Computed values

We ran TASK on a vacancy on the Ga site near the interface of SiO2 and GaN (1-100) (6.3 Å into the GaN from interface 1, at a site bonded to 4 N) (remark: one site in one model; the defect moves or rebonds away from this site; the same calculation in HSE06 missed its lab check) and found that its transition level above valence band of GaN (+3/0) is 0.13 eV.
We ran TASK on a nitrogen dangling bond with three Ga neighbours plus an added F atom, near the interface of a HfO2 on GaN(0001) stack (1.2 Å into the GaN from interface 2, the N face, (000-1), of GaN against HfO2) (remark: one site in one model; a lower structure may be missing; the passivant doesn't stay bonded at the defect; the defect moves or rebonds away from this site; its depth differs with its charge; the same calculation in HSE06 missed its lab check) and found that its transition level above valence band of GaN (-1/-2) is 0.66 eV.
When V_N defect in the interface region of Al2SiO5 on GaN(0001) (3.5 Å into the GaN from interface 2, the N face, (000-1), of GaN against Al2SiO5, at a site bonded to 4 Ga) is calculated with hybrid DFT (HSE06) (remark: one site in one model; one charge is only metastable; this method missed its lab check), the transition level above valence band of GaN (+1/0) is 3.41 eV, the transition level below conduction band of GaN (+1/0) is -0.19 eV, the transition level above valence band of amorphous Al2SiO5 (+1/0) is 4.35 eV, the transition level below conduction band of amorphous Al2SiO5 (+1/0) is 1.36 eV, the transition level above valence band of GaN (+1/-1) is 3.26 eV and the transition level below conduction band of GaN (+1/-1) is -0.05 eV.
We ran HISS on an N vacancy with added 2 H near the interface of Si3N4 on the polar faces of GaN (1.4 Å into the amorphous Si3N4 from interface 2, the N face, (000-1), of GaN against Si3N4) (remark: one site in one model; the passivant doesn't stay bonded at the defect; the same calculation in HSE06 missed its lab check) and found that its transition level above valence band of GaN (+3/+1) is 1.98 eV.
We ran TASK on an Al vacancy near the interface of Al0.25Ga0.75N strained in-plane to the GaN(0001) lattice (1.6 Å into the Al0.25Ga0.75N from interface 1, the Ga face, (0001), of GaN against Al0.25Ga0.75N, at a site bonded to 4 N) (remark: one site in one model; one charge is only metastable; the defect moves or rebonds away from this site; the same calculation in HSE06 missed its lab check) and found that its transition level above valence band of GaN (+4/+3) is -0.50 eV.
We ran HISS on the Mg_Ga centre near the interface of Al2O3-capped GaN(0001) (3.5 Å into the GaN from interface 1, the Ga face, (0001), of GaN against Al2O3) (remark: one site in one model; involves a charge at which the stack's own anions bond to each other; the same calculation in HSE06 missed its lab check) and found that its transition level above valence band of GaN (+1/-1) is 0.83 eV.